DFT results

Within DFT-PBEsol, Co substituting for Pd in SrPdP [P213] (1 in 8) is found to have a substitution energy E_sub of 0.68 eV.
Within DFT (LDA), Au replacing Pd in La-Pd-Ga-Al compound LaPdGa₂Al₄ [P4/mmm, #123] (1 of 4 replaced) (remark: doubtful: it includes the strain energy of another functional's geometry) is found to have a substitution energy E_sub of 0.81 eV.
Within MACE-MPA-0+D3(BJ) (machine-learned potential), Te replacing Lu in fergusonite LuO₄Ta [C2/c, #15] (1 of 4 replaced) is found to have a substitution energy E_sub of 8.37 eV.
Within DFT-r2SCAN, Cd replacing Zn (site 5 of 5) in magnesium zinc sulfide (Mg₂Zn₅S₇) [R3m, #160] (1 of 15 replaced) is found to have a substitution energy E_sub of 0.40 eV.
W substituting for Ta (next to 2 Ag, 7 Al, 3 Cu and 4 Ta) in Ta2AgCuAl2 [Pm] (1 in 12) was studied in MACE-MPA-0 (machine-learned potential), where its substitution energy E_sub equals 0.61 eV.
Within PET-MAD-S 1.6+D3(BJ) (machine-learned potential), Zn replacing Mg in magnesium indium tin arsenide (MgIn₂SnAs₄) [I-42m, #121] (1 of 4 replaced) is found to have a substitution energy E_sub of 0.67 eV.
Within DFT-HSE06, Fe substituting for Pd in TiPdNi4 [F-43m] (1 in 4) (remark: doubtful) is found to have a substitution energy E_sub of -1.43 eV.
Within DFT (LDA), As replacing Ge (site 1 of 5) in Ge₅Si₇ [Pm, #6] (1 of 10 replaced) is found to have a substitution energy E_sub of 0.54 eV.
Within DFT (LDA), Cd replacing Ag in Ba-Ag-Ga compound Ba₄Ag₂Ga [R-3m, #166] (1 of 8 replaced) (remark: doubtful: it includes the strain energy of another functional's geometry) is found to have a substitution energy E_sub of -0.16 eV.
Within DFT-PBEsol, Ga substituting for Zn in Ni9ZnSb2 [P4/mmm] (1 in 4) is found to have a substitution energy E_sub of -0.78 eV.
Au replacing Fe (site 2 of 2) in Mn-Fe-Ga compound MnFe₆Ga [P-6m2, #187] (1 of 18 replaced) was studied in DFT-r2SCAN (remark: doubtful: it includes the strain energy of another functional's geometry), where its substitution energy E_sub equals -1.02 eV.
Within DFT-PBEsol, Zn substituting for Si in Pd5SnSi [P4/mmm] (1 in 4) is found to have a substitution energy E_sub of 1.89 eV.
Within DFT-r2SCAN, Mn replacing Ag in sodium silver titanium telluride (NaAg₃TiTe₄) [P-43m, #215] (1 of 12 replaced) is found to have a substitution energy E_sub of -0.24 eV.
Zn replacing Ga in ordered In₀.₆Ga₀.₄Te [C2/m, #12] (1 of 6 replaced) was studied in MACE-MPA-0 (machine-learned potential), where its substitution energy E_sub equals 0.09 eV.
Within DFT-r2SCAN, Bi replacing Mg in magnesium scandium manganese sulfide (Mg₂Sc₃MnS₈) [R-3m, #166] (1 of 4 replaced) is found to have a substitution energy E_sub of 2.82 eV.
Within DFT-PBEsol, N substituting for O (site 1 of 2) in K2Zn3O4 [C2/c] (1 in 16) is found to have a substitution energy E_sub of 4.49 eV.
Within PET-OMat-S (machine-learned potential), Sn replacing Sb (next to 3 Ag) in barium silver gold antimonide (Ba₂AgAuSb₂) [P-6m2, #187] (1 of 8 replaced) is found to have a substitution energy E_sub of 0.93 eV.
Al replacing Ga in orthorhombic perovskite GaO₃Y (1 of 8 replaced) was studied in DFT-HSE06, where its substitution energy E_sub equals -3.06 eV.
Pb substituting for Al (next to 2 N) in Al3NP2 [Imm2] (1 in 27) was studied in PET-OMAD-S (machine-learned potential), where its substitution energy E_sub equals 2.45 eV.
Within r2SCAN+D3(BJ)-ATM, Be replacing Al in 3R-AlCuO₂ (1 of 7 replaced) is found to have a substitution energy E_sub of 2.96 eV.
W replacing Pu in plutonium ruthenium boride (PuRuB₄) [Cmmm, #65] (1 of 4 replaced) was studied in DFT-PBEsol (remark: not the ground state), where its substitution energy E_sub equals 3.73 eV.
Sb replacing Si (site 3 of 5) in vanadium cobalt nickel silicide (VCoNi₃Si₇) [Amm2, #38] (1 of 14 replaced) was studied in vdW-DF3-opt1 (remark: doubtful: it includes the strain energy of another functional's geometry), where its substitution energy E_sub equals 1.75 eV.
Within DFT-PBEsol, Sb replacing Nb in a sheet of hafnium niobium selenide (HfNb₂Se₆) (1 of 6 replaced) is found to have a substitution energy E_sub of 2.26 eV.
Within DFT-PBEsol, Sb replacing Te (site 4 of 5) in Hg₅SeTe₅Zn [P1, #1] (1 of 15 replaced) is found to have a substitution energy E_sub of 0.93 eV.
Ga substituting for Al in Nb5Al [C2/m] (1 in 4) was studied in DFT-r2SCAN, where its substitution energy E_sub equals -0.11 eV.
Within DFT-HSE06, Bi replacing Sn in ordered Sn₀.₂Ge₀.₂Si₀.₆ [R-3m, #166] (1 of 6 replaced) is found to have a substitution energy E_sub of 1.28 eV.
Se replacing Bi (site 2 of 2) in barium bismuth oxide (BaBiO₃) [P-1, #2] (1 of 6 replaced) was studied in DFT (LDA) (remark: doubtful: it includes the strain energy of another functional's geometry), where its substitution energy E_sub equals 1.13 eV.
Pb replacing Ga (site 1 of 2) in ordered In₀.₂Ga₀.₄Al₀.₄Sb [Cm, #8] (1 of 6 replaced) was studied in DFT-HSE06 (remark: doubtful: it includes the strain energy of another functional's geometry), where its substitution energy E_sub equals 1.43 eV.
Zn substituting for Ga in LaCo3Ga2 [P6/mmm] (1 in 12) was studied in SevenNet-l3i5 (machine-learned potential), where its substitution energy E_sub equals 0.58 eV.
Within r2SCAN+rVV10, Bi replacing Cd (next to 4 Se) in ordered Mg₀.₂Cd₀.₈S₀.₆Se₀.₄ [Cm, #8] (1 of 12 replaced) is found to have a substitution energy E_sub of 2.27 eV.
Within DFT (LDA), Zr replacing Pt in half-Heusler GePtTi [F-43m, #216] (1 of 8 replaced) (remark: doubtful: it includes the strain energy of another functional's geometry) is found to have a substitution energy E_sub of 5.97 eV.
Within DFT-HSE06, Mn replacing Zr in Th3P4-type N₄Zr₃ (1 of 12 replaced) (remark: doubtful: it includes the strain energy of another functional's geometry) is found to have a substitution energy E_sub of 5.52 eV.